First-principles data

According to G₀W₀@r2SCAN, Ag₃SeS₂ (I-4m2) (start: r²SCAN) has a τ_h at 2 eV (G₀W₀) of 1.3 fs, a hot-hole inelastic mean free path λ_h at 2 eV from one-shot GW of 0.6 nm and an electron IMFP at 5 eV (G0W0) of 2.6 nm.
According to G₀W₀@r2SCAN, 1T-titanium(IV) selenide has a τ_h at 2 eV (G₀W₀) of 6.8 fs and a hot-hole inelastic mean free path λ_h at 2 eV from one-shot GW of 3.3 nm.